First-principles data

According to r2SCAN, the (10-10) face of SnAuSm (P63mc) (terminated by a half-occupied layer of Sm over AuSn) has a specific surface energy of 1.35 J/m^2.